Compound; Space group; System; Method; Remark; Result
Fe5Ga3Si2; Cmcm; -; DFT-r2SCAN; -; magnetization M 0.00 μB/atom
Ca3SnSe4; R-3m; -; r2SCAN+rVV10; -; "mass density 4.38 g/cm^3; E_coh 4.45 eV per atom"
HgCdO2; C2/m; -; r2SCAN+rVV10; -; "mass density 9.53 g/cm^3; energy above the convex hull of competing phases -13 meV atom⁻¹; E_coh 2.84 eV per atom"
CuC2H4SI; P4/n; -; r2SCAN+rVV10; -; formation enthalpy -0.16 eV per atom
MgZnSn2As4; I-4; Ge substitutional on As (Ge_As); the study of a defect (r2SCAN+rVV10, against HSE06's band edges); -; defect formation energy at mid-gap under the most favorable growth conditions 1.17 eV
low-temperature tetragonal La2CoO4; -; -; DFT-HSE06; -; formation enthalpy -2.91 eV per atom
Pd14AgSn; P4/mmm; -; DFT-r2SCAN; -; magnetization M 0.00 μB/atom
(100)-oriented MnSn2O6 surface; Pbcn; -; HSE06, as a correction to r2SCAN+U+rVV10; from the mean of two faces 0.4 eV apart; "HSE06-calculated ionization energy (IE) 9.44 eV; EA (HSE06) 6.15 eV"
ZnInAsTe; Pmm2; -; r2SCAN+rVV10; -; "modulus of rigidity 26 GPa; modulus of elasticity 66 GPa"
(10-11)-oriented Pr2Ir3Al surface; P63/mmc; -; DFT-PBEsol; -; work function 3.07 eV
B20 chromium monogermanide; P213; -; DFT-PBEsol; -; V/N 13.0 Å³/atom
ZrGeTe3; Pnma; -; r2SCAN+rVV10; -; computed energy band gap 0.17 eV